Computed values

Q: What does DFT (PBEsol) give for H₆AlO₄Cl (No. 15)?
A: The a-axis lattice constant is 8.645 Å, the lattice constant b is 13.20 Å and the cell parameter along the c axis is 5.144 Å.

Q: What does DFT (PBEsol) give for Hf₃AsPS₃ (No. 174)?
A: The average volume per atom is 19.2 Å³ per atom.

Task: estimate the DFT-LDA result for Ti₃MoN₂ (No. 44).
Answer: density of states N(E) averaged over approximately E_F ± 0.2 eV 0.727 states/eV per atom

Q: What does MACE-MPA-0 (machine-learned potential) give for the As_Se defect (site 2 of 3) in ZrPt₂Se₆ (No. 164) (1 out of 24) (remark: doubtful: it includes the strain energy of another functional's geometry)?
A: The substitutional energy is 0.50 eV.

Q: What does DFT-LDA give for an isolated sheet of ordered SnS₀.₅Se₀.₅ (No. 38) (4-layer-thick film) (remark: doubtful)?
A: The harmonic average of the effective mass of holes over crystal directions is 0.076 mₑ.

Task: estimate the GFN1-xTB (tight binding) result for YGa₃N₄ (No. 6) (remark: doubtful: it relaxed to a cell whose proportions differ from the given one's by over 8%).
Answer: average volume per atom 12.1 Å³ per atom

Q: What does DFT (PBE) give for the neutral Va_Li defect in CsCl-type LiHg (32-atom simulation cell)?
A: The density of states N(E) averaged over approximately E_F ± 0.4 eV is 0.331 states/eV per atom.

Task: estimate the DFT (PBE) result for LuGe₂NbO₈ (No. 119).
Answer: bulk modulus B 181 GPa

Task: estimate the DFT (PBEsol) result for the (11-20) surface of BeZrB (P-6m2) (8.5 Å film).
Answer: surface formation energy 3.14 J/m²

Task: estimate the PET-MAD-S 1.6 (machine-learned potential) result for the (110) facet of Al (aluminum) (slab thickness = 7.1 Å).
Answer: surface formation energy 1.11 J/m²
As measured, Al (Fm-3m) has a mean surface energy of 0.98 J/m² (crystal-vapor).

Q: What does DFT (PBEsol) give for I substituting for Se (site 1 of 2) in Zn3SSe2 (P63mc) (8.33% I)?
A: The calculated maximum bandgap in the neighbourhood of the Fermi energy is 0.946 eV and the calculated HOMO-LUMO gap is 0.000 eV.

Task: estimate the HSE06@PBE result for a (110)-oriented film of PbSnTe₂ (film thickness ~10 Å, {100}-oriented with respect to the parent cubic axes, Ge in place of the outermost Sn).
Answer: electron affinity χ 4.00 eV

Q: What does DFT (PBEsol) give for the (11-20) surface of Sc2In (P63/mmc) (10.0 Å film)?
A: The mean distance to the closest neighbouring atom is 2.963 Å, the vertical distance between the film's topmost and bottommost nuclei is 7.776 Å and the smallest interatomic separation is 2.857 Å.

Q: What does DFT-LDA give for the (11-20) surface of CoAl (P-6m2) (5.4 Å film) (remark: doubtful: it includes the strain energy of another functional's geometry)?
A: The surface formation energy is 2.44 J/m².

Task: estimate the vdW-DF-cx result for WGeSi (No. 63).
Answer: density of states N(E) averaged over approximately E_F ± 0.4 eV 0.197 states/eV per atom

Q: What does DFT (PBE) give for a (10-11)-oriented CaAl₂Ge₂ surface (No. 164) (slab thickness = 6.5 Å)?
A: The mean distance to the closest neighbouring atom is 2.603 Å, the vertical distance between the film's topmost and bottommost nuclei is 6.272 Å and the smallest interatomic separation is 2.453 Å.

Q: What does DFT (PBEsol) give for a (10-10)-oriented NaSnSb surface (No. 186) (slab thickness = 3.7 Å)?
A: The mean distance to the closest neighbouring atom is 2.881 Å, the vertical distance between the film's topmost and bottommost nuclei is 4.277 Å and the smallest interatomic separation is 2.789 Å.

Task: estimate the DFT-LDA result for a (010)-oriented Cd₂ZnS₂Se surface (No. 8) (slab thickness = 4.0 Å).
Answer: mean distance to the closest neighbouring atom 2.310 Å, vertical distance between the film's topmost and bottommost nuclei 2.666 Å and smallest interatomic separation 2.206 Å

Task: estimate the HSE06@PBE result for the (110) facet of GaAs (gallium arsenide) (slab thickness = 10.2 Å).
Answer: electron affinity χ 3.88 eV
In the lab, the (110) surface of GaAs (F-43m) shows an electron affinity of 4.07 eV (single crystal, (110) face, photoelectric threshold minus gap).

Q: What does DFT (PBEsol) give for the Nb_Zr defect in HfSnZr₂O₆S₂ (No. 42) (1 out of 4) (remark: doubtful)?
A: The substitutional energy is 2.69 eV.

Q: What does PBE+D3(BJ) give for the As_Se defect (next to 1 Mg and 3 Zn) in ordered Mg₀.₅Zn₀.₅Se (No. 156) (1 out of 18) (remark: doubtful: it includes the strain energy of another functional's geometry)?
A: The substitutional energy is 2.39 eV.

Task: estimate the DFT (PBE) result for a (010)-oriented BaSnS₂ surface (No. 14) (slab thickness = 18.0 Å).
Answer: valence band maximum below the vacuum level 3.67 eV

Q: What does DFT (PBEsol) give for the Pb_In defect in InLiO (No. 123) (1 out of 8)?
A: The density of states N(E) averaged over approximately E_F ± 0.4 eV is 0.157 states/eV per atom.

Task: estimate the DFT-LDA result for In₃Al₃SbP₂As₃ (No. 157).
Answer: electron band mass 0.04 mₑ